Computed values

formula & case & method & remark & result \\
\hline
P on C's site near the interface of SiO2 on the polar faces of 4H-SiC & 3.8 Å into the 4H-SiC from interface 1, the Si face, (0001), of 4H-SiC against SiO2 & DFT (r2SCAN) & one site in one model; one charge is only metastable; the same calculation in HSE06 missed its lab check & Fermi level above the 4H-SiC VBM at which charge states +1 and 0 have equal formation energy 2.65 eV; Fermi level above the 4H-SiC VBM at which charge states 0 and -1 have equal formation energy 2.96 eV \\
interstitial C near the interface of Al2O3 on 4H-SiC(0001) & 0.5 Å into the amorphous Al2O3 from interface 2, the C face, (000-1), of 4H-SiC against Al2O3, bonded to 1 C + 3 Si at charge +2, bonded to 2 Al + 1 C + 1 Si at charge -4 & TASK & one site in one model; a metastable level in HSE06; includes a wider rearrangement of the stack; its depth differs with its charge; the same calculation in HSE06 missed its lab check & Fermi level above the 4H-SiC VBM at which charge states +2 and +1 have equal formation energy 0.84 eV; Fermi level above the 4H-SiC VBM at which charge states +1 and 0 have equal formation energy 0.15 eV \\